{"formula": "one additional F atom incorporated in an amorphous Al₆₀Ti₄₀ matrix", "case": "in one cell, at the highest saddle of the easiest endless path, with nearby atoms Al 1.84, Ti 2.12, Al 2.20 Å away", "xc": "r2SCAN meta-GGA", "remark": "a learned potential made the glass", "approximate partial molar volume of fluorine (per atom) [Å^3]": 12.1, "change in supercell magnetic moment upon F insertion [Bohr magnetons]": -0.23, "largest displacement magnitude among host atoms (on Al) [angstrom]": 0.74}